DFT results

4H-SiC (space group P63mc), O on C's site next to a vacancy of Si, 4H polytype, charge -1, spin 1/2, on the hexagonal site of C and the quasi-cubic site of Si, about C1 symmetry, nucleus: C with 3 Si at 1.83 to 1.84 Å, with the most spin
functional: HSE
smallest-magnitude principal value of the ¹³C hyperfine tensor: 61.9 MHz
intermediate-magnitude principal value of the ¹³C hyperfine tensor: 62.1 MHz
principal ¹³C hyperfine coupling constant of largest magnitude: 238 MHz
core-polarization contribution to the ¹³C isotropic hyperfine coupling constant: -66.9 MHz